DFT results

orthorhombic niobium nitride (Nb3N) (Pnma), (100) face, thickness t = 5.5 Å by r2SCAN meta-GGA -> mean distance to the closest neighbouring atom 2.104 Å, distance between the top and bottom atomic planes of the slab 4.035 Å, shortest interatomic contact 2.066 Å
(101)-oriented tetragonal intermetallic FeCu2Al4 surface (I4/mmm), thickness t = 7.6 Å by r2SCAN meta-GGA -> mean distance to the closest neighbouring atom 2.426 Å, distance between the top and bottom atomic planes of the slab 6.541 Å, shortest interatomic contact 2.400 Å
(11-20)-oriented hexagonal Cr4AlGeC2 surface (P-6m2), thickness t = 7.1 Å by r2SCAN meta-GGA (remark: doubtful) -> mean distance to the closest neighbouring atom 2.091 Å, distance between the top and bottom atomic planes of the slab 6.001 Å, shortest interatomic contact 1.909 Å
(110)-oriented tetragonal intermetallic Pd3NiCu2 surface (P4/mmm), thickness t = 4.1 Å by GGA-PBEsol -> mean distance to the closest neighbouring atom 2.500 Å, distance between the top and bottom atomic planes of the slab 2.036 Å, shortest interatomic contact 2.478 Å